First-principles data

Task: estimate the r²SCAN+rVV10 result for Sr+Nb co-substituted ZrO2 with the tetragonal P42/nmc structure (cation-site fractions: 3.12% Sr, 6.25% Nb) (0 GPa, Zr29Nb2SrO64 quasirandom supercell, single configuration) (remark: not checked against measurements).
Answer: polycrystalline bulk modulus in the Hill approximation 171 GPa and Hill-averaged shear modulus 57 GPa

Q: What does GGA-PBEsol give for polar o-Hf0.25Zr0.75O2 with 3.12% of the cations replaced by Ti (0 GPa, Zr24Hf7TiO64 quasirandom supercell, single configuration) (remark: not checked against measurements)?
A: The polycrystalline bulk modulus in the Hill approximation is 201 GPa and the Hill-averaged shear modulus is 104 GPa.

Task: estimate the LDA result for polar orthorhombic (Pca21) ZrO2 with Y on 6.25% of the cation sites and H on 3.12% of the anion sites (stress-free, one quasi-random Zr30Y2O62H2 cell) (remark: not checked against measurements).
Answer: polycrystalline bulk modulus in the Hill approximation 219 GPa and Hill-averaged shear modulus 104 GPa

Q: What does r²SCAN+rVV10 give for Hf0.5Zr0.5O2 (polar orthorhombic, No. 29) doped with Sr and Ta on 6.25% and 12.5% of the cation sites respectively (0 GPa, Hf13Zr13Ta4Sr2O64 quasirandom supercell, single configuration) (remark: not checked against measurements)?
A: The polycrystalline bulk modulus in the Hill approximation is 204 GPa and the Hill-averaged shear modulus is 99 GPa.

Task: estimate the r²SCAN+rVV10 result for Ge-substituted Hf0.75Zr0.25O2 (monoclinic, P21/c) with a Ge cation fraction of 3.12% (0 GPa, Hf23Zr8GeO64 quasirandom supercell, single configuration) (remark: not checked against measurements).
Answer: polycrystalline bulk modulus in the Hill approximation 194 GPa and Hill-averaged shear modulus 97 GPa

Task: estimate the LDA result for Se-substituted polar orthorhombic Hf0.5Zr0.5O2 (Pca2_1) with Se on 1.56% of the anion sites (0 GPa, Hf16Zr16O63Se quasirandom supercell, single configuration) (remark: not checked against measurements).
Answer: polycrystalline bulk modulus in the Hill approximation 226 GPa and Hill-averaged shear modulus 109 GPa

Q: What does GGA-PBEsol give for HfO2 (polar orthorhombic, No. 29) doped with Al and V on 9.38% and 9.38% of the cation sites respectively (0 GPa, Hf26Al3V3O64 quasirandom supercell, single configuration) (remark: not checked against measurements)?
A: The polycrystalline bulk modulus in the Hill approximation is 159 GPa and the Hill-averaged shear modulus is 71 GPa.

Q: What does GGA-PBEsol give for Hf0.5Zr0.5O2 (polar orthorhombic, No. 29) doped with Sc and W on 12.5% and 6.25% of the cation sites respectively (0 GPa, Hf13Zr13Sc4W2O64 quasirandom supercell, single configuration) (remark: not checked against measurements)?
A: The polycrystalline bulk modulus in the Hill approximation is 189 GPa and the Hill-averaged shear modulus is 99 GPa.

Task: estimate the LDA result for polar orthorhombic (Pca21) HfO2 with Mg on 3.12% of the cation sites and Ta on 6.25% of the cation sites (stress-free, one quasi-random Hf29Ta2MgO64 cell) (remark: not checked against measurements).
Answer: polycrystalline bulk modulus in the Hill approximation 232 GPa and Hill-averaged shear modulus 118 GPa

Task: estimate the r²SCAN result for Hf0.5Zr0.5O2 (polar orthorhombic Pca2₁) doped with Pr on 6.25% of the cation sublattice and charge-balanced by vacancies on 1.56% of O sites (0 GPa, Hf15Zr15Pr2O63 quasirandom supercell, single configuration) (remark: not checked against measurements).
Answer: polycrystalline bulk modulus in the Hill approximation 198 GPa and Hill-averaged shear modulus 100 GPa